Simulation summary

formula & symmetry & case & lab value & functional & remark & result \\
\hline
La4CoBi2 intermetallic & I4/mmm & - & - & linear response in r2SCAN & - & electron-phonon coupling constant λ 0.64 \\
Ga2Te3 & Cc & - & - & r2SCAN+rVV10 & - & phonon thermal conductivity κph in the direction where it is highest, from the Boltzmann equation with r2SCAN at 300 K 3.72 W/m-K \\
RuIr2Te6 (ruthenium iridium telluride) & C2/m & - & - & DFT-r2SCAN & without scattering by electrons; metallic, and in good metals electrons carry most of the heat; the lattice part leaves out scattering by electrons, so may be too high & lattice thermal conductivity κa at 300 K from r2SCAN BTE calculations 10.12 W/m-K; lattice thermal conductivity along the b axis at 300 K (BTE, r2SCAN) 24.74 W/m-K; κL,c(300 K) from DFT (r2SCAN) + phonon BTE 7.87 W/m-K; isotopically pure average lattice thermal conductivity at 300 K (r2SCAN, BTE) 15.10 W/m-K; phonon thermal conductivity κph in the direction where it is highest, from the Boltzmann equation with r2SCAN at 300 K 24.74 W/m-K \\
Ag2BeGeO4 & Pc & - & - & DFT-HSE06 & - & calculated bandgap energy 2.31 eV \\
Mg3HfPt4 & Pmma & - & - & DFT-r2SCAN & - & shear modulus 63 GPa; Young modulus 167 GPa \\
chalcopyrite silver gallium telluride & - & - & - & HSE06 with spin-orbit coupling where it matters, averaged at 300 K, over all directions & - & HSE06 mean hole effective mass mh* 0.37 mₑ \\
BiScO4 & I41md & - & - & r2SCANh & - & formation energy -2.11 eV/atom \\
Na6WP4 & P63mc & temperature: 600, bands: hse06, doping: 19 & - & r2SCAN's bands fitted to HSE06's (with spin-orbit coupling) & - & bandgap of the input band structure (HSE06 with spin-orbit coupling, negative if the bands overlap) 1.80 eV \\
ZrSnTe & P4/nmm & - & density = 7.826 g/cm³ (tetragonal, calculated from X-ray cell) & DFT-r2SCAN & - & crystallographic density Dx 7.61 g/cm³; signed distance to the hull of all other phases (positive above) -31 meV atom⁻¹; crystal binding energy relative to isolated atoms 4.52 eV/atom; N(EF) 0.22 per eV per atom \\
Na2Ba2In & P4/mbm & - & - & DFT-r2SCAN & - & transport spin polarization (negative if minority spins dominate) 0.00 %; smallest principal plasma frequency 1.96 eV; highest Drude plasma frequency along any direction 2.04 eV; ρλ 33.6 10⁻¹⁶ Ω m²; ρλ along the best axis 30.7 10⁻¹⁶ Ω m²; resistivity times electron mean free path along the axis where the product is largest 35.2 10⁻¹⁶ Ω m² \\
CuMg2GaSe4 & I-42m & - & - & r2SCAN, from the elastic constants & - & polycrystalline P-wave velocity VP 4.50 km/s; shear-wave speed in the polycrystal 2.27 km/s; elastic Debye temperature 260 K \\
Th3P4-type La3Se4 & - & - & - & DFT-r2SCAN & - & r.m.s. velocity on the Fermi surface 1.96 10⁵ m/s; plasma energy along the a direction 2.00 eV; b-axis plasma energy ħω_p 2.00 eV; plasma frequency along the c axis 2.00 eV \\